## reactant complex of the gas-phase reaction Mo(cyclo[CH2CHCHCHCHCHCH])(CO)2 + Si(NH2)4 → MoH(cyclo[CH2CHCHCHCHCHCH])(NHSi(NH2)3)(CO)2, singlet; second reactant: a molecular model of an amino group; surface modeled: silicon nitride
ωB97M-V//ωB97X-D3(BJ) results
remark: not checked against measurements
relative enthalpy ΔH at 298 K (isolated reactants taken as zero): -125.6 kJ mol⁻¹

## reactant complex of the gas-phase reaction HfCpCl3 + SiH(NH2)3 → HfHCpCl2 + SiCl(NH2)3, singlet; second reactant: a molecular model of a hydride on nitride; surface modeled: silicon nitride
PBE0-D3(BJ)//ωB97X-D3(BJ) results
remark: not checked against measurements
relative enthalpy ΔH at 298 K (isolated reactants taken as zero): -66.5 kJ mol⁻¹